DFT results

Compound, Space group, Case, Method, Result, experiment
CuAu-ordered InGaP2, P-4m2, (001) plane strained biaxially by +2%, HSE06@PBE, theoretical direct band gap 1.613 eV, "unstrained Ga0.5In0.5P (alloy, F-43m): band gap = 1.9 eV (298 K, direct, random alloy (disordered Ga/In))"
intermetallic Co3NiAl4, Im-3m, -, PBE, density of states within about 0.4 eV of the Fermi energy 0.527 states/eV per atom; spin polarization P close to the Fermi level 13.97 %; highest spin moment of any atom 0.225 Bohr magnetons, -